Simulation summary

Within optB88-vdW//r2SCAN+rVV10, MoCl5 adsorbed on a full inhibitor layer of 2,2,6,6-tetramethyl-3,5-heptanedione (enol) (bound by Hthd + OH* → C11H19O2* + H2O; 1.4 per nm²), less one molecule per cell, on a-SiO2 with a surface OH coverage of 4.1 per nm² (A = 1.45 nm² per cell) (remark: not checked against measurements; one patch of a glass that a learned potential made; the slab has a lower form) is found to have a molecular adsorption energy (negative if bound) of -1.35 eV.